First-principles data

Al2 Lu1 O6 Y1 (P-3m1), (10-10) biaxial strain, ε = +1.6% by MACE-MPA-0+D3(BJ) (machine-learned potential) -> energy relative to the unstrained cell 4.796 meV/atom, mean in-plane stress, positive in tension 4.142 GPa
Ni1 Pt1 Te2 (P-3m1), +0.75% [1-100] uniaxial strain by PET-OMat-S (machine-learned potential) -> energy relative to the unstrained cell 0.290 meV/atom, uniaxial stress, positive in tension 0.571 GPa